Relaxed structures from a DFT study of PH3 adsorbed on GaN(0001), with three Cl for every four top Ga atoms

They can include metastable forms and reference structures, such as a clean host or a free molecule. Learned potentials proposed many of the starting structures, and made any amorphous part.

A slab (Cl9Ga48H9N48), relaxed in r2SCAN+rVV10 with the first 57 atoms held:
114
Lattice="11.0056 0 0 -5.5028 9.5311 0 0 0 29" pbc="T T F"
H 1.829 0.009 5
H -0.906 1.589 5
H 1.829 3.167 5
H 7.332 3.187 5
H 4.597 4.766 5
H 7.332 6.345 5
H 1.829 6.364 5
H -0.906 7.943 5
H 1.829 9.522 5
N 7.339 0.003 6.02
N 4.586 1.589 5.954
N 10.085 1.589 6.02
N 1.836 3.18 6.02
N 7.339 3.174 6.02
N -0.917 4.766 5.954
N 4.582 4.766 6.02
N -3.667 6.357 6.02
N 1.836 6.351 6.02
N -0.921 7.943 6.02
N 4.586 7.943 5.954
N -3.667 9.528 6.02
Ga 3.708 0.068 6.603
Ga 0.917 1.589 6.639
Ga 6.341 1.589 6.603
Ga 3.708 3.109 6.603
Ga -1.795 3.245 6.603
Ga 0.838 4.766 6.603
Ga 6.42 4.766 6.639
Ga -1.795 6.286 6.603
Ga 3.708 6.422 6.603
Ga 0.917 7.943 6.639
Ga 6.341 7.943 6.603
Ga 3.708 9.463 6.603
N 3.668 0 8.56
N 9.171 0 8.56
N 0.917 1.589 8.56
N 6.42 1.589 8.56
N -1.834 3.177 8.56
N 3.668 3.177 8.56
N 0.917 4.766 8.56
N 6.42 4.766 8.56
N -1.834 6.354 8.56
N 3.668 6.354 8.56
N -4.586 7.943 8.56
N 0.917 7.943 8.56
Ga 1.834 0 9.198
Ga 7.337 0 9.198
Ga -0.917 1.589 9.198
Ga 4.586 1.589 9.198
Ga 1.834 3.177 9.198
Ga 7.337 3.177 9.198
Ga -0.917 4.766 9.198
Ga 4.586 4.766 9.198
Ga -3.668 6.354 9.198
Ga 1.834 6.354 9.198
Ga -0.917 7.943 9.198
Ga 4.586 7.943 9.198
N 1.828 0.013 11.145
N 7.363 0.019 11.147
N -0.901 1.586 11.142
N 4.589 1.556 11.149
N 1.862 3.188 11.129
N 7.305 3.194 11.148
N -0.922 4.735 11.131
N 4.584 4.78 11.142
N -3.659 6.353 11.145
N 1.808 6.377 11.129
N -0.925 7.934 11.142
N 4.58 7.934 11.146
Ga 0.917 4.767 11.749
Ga 9.202 0.002 11.817
Ga 0.934 1.62 11.786
Ga 6.42 1.59 11.812
Ga 3.706 3.166 11.774
Ga 9.143 3.151 11.775
Ga 6.404 4.792 11.824
Ga -1.817 6.325 11.781
Ga 3.634 6.356 11.78
Ga -4.586 7.944 11.774
Ga 0.908 7.982 11.78
Ga -1.849 9.506 11.818
N 0.981 1.678 13.73
N 9.109 3.11 13.705
N 3.757 3.159 13.703
N 0.918 4.768 13.679
N -1.791 6.257 13.727
N 3.561 6.367 13.726
N -4.585 7.945 13.703
N 0.891 8.033 13.707
N 9.254 0.004 13.786
N 6.42 1.591 13.764
N 6.376 4.838 13.791
N -1.874 9.46 13.788
Ga 1.926 3.258 14.336
Ga -0.896 4.648 14.334
Ga 1.721 6.397 14.337
Ga 1.779 0.01 14.392
Ga 7.385 0.033 14.407
Ga 4.588 1.535 14.405
Ga -0.834 1.618 14.447
Ga 7.288 3.204 14.409
Ga 4.517 4.825 14.445
Ga -3.633 6.4 14.392
Ga -0.933 7.858 14.447
Ga 4.605 7.892 14.388
Cl 0.538 0.327 16.293
Cl -0.549 3.442 16.259
Cl 2.808 4.166 16.258
Cl 0.499 6.712 16.261
Cl 4.949 6.673 16.294
Cl -2.747 7.317 16.294
Cl 7.839 0.083 16.53
Cl 4.397 1.128 16.53
Cl 7.032 3.581 16.532
